Computed values

DFT (PBEsol) run on Cu10Hg2Sb4S13 in I-42m, -2% biaxial strain in the (001) plane finished: lattice constant a = 10.08 angstrom, cell parameter along the c axis = 10.95 angstrom, volumetric mass density = 5.796 g/cm³, mean nearest-neighbour distance = 2.287 angstrom, shortest Cu nearest-neighbour distance = 2.213 angstrom, longest Cu–neighbour distance in the first coordination sphere = 2.279 angstrom
r2SCAN+rVV10 run on AuO2 in Fmmm (remark: doubtful: two programs disagree under rev-vdW-DF2) finished: unit-cell edge length b = 6.518 angstrom, cell parameter along the c axis = 9.495 angstrom
revPBE run on Ti2CoCu in P4/mmm, -2% uniaxial strain along [100] finished: density of states N(E) averaged over approximately EF ± 0.2 eV = 1.132 states/eV per atom, mean magnitude of the group velocity on the Fermi surface = 2.807 10⁵ m/s
AM05 run on RuAgCuIn in No. 47 finished: average volume per atom = 15.2 Å3/atom
DFT (PBEsol) run on GeScSbSe4 in No. 119 finished: volumetric mass density = 5.451 g/cm³, mean nearest-neighbour distance = 2.724 angstrom, lattice constant a = 5.550 angstrom, cell parameter along the c axis = 10.98 angstrom, mean Sc-site bond distance (CN = 6) = 2.735 angstrom
Stillinger-Weber (force field) run on ordered HgS0.5Se0.5 in No. 115, biaxial ε∥ = +1%, (001) plane finished: softest optical mode frequency at q = 0 (negative if unstable) = 69.78 cm^-1
DFT (PBEsol) run on In2GaNAs2 in No. 156, under 6 GPa finished: density of states N(E) averaged over approximately EF ± 0.2 eV = 0.186 states/eV per atom
SevenNet-0 (machine-learned potential) run on CuBaH3 in No. 221 finished: average volume per atom = 12.4 Å3/atom